Computed values

According to r2SCAN-D4/SMD//B3LYP-D4 with 12 explicit outer waters, the loss of H⁺ and H2O from [Co(C3H4N2)2(H2O)4]²⁺ to give [Co(C3H4N2)2(OH)(H2O)2]⁺ in aqueous solution (ligand, in any protonation state: imidazole) (remark: the same calculation in ωB97M-V/SMD missed its lab check; the method's mean absolute error on like measurements is 2.6 log units) has a pK_a at 25 °C of 5.8.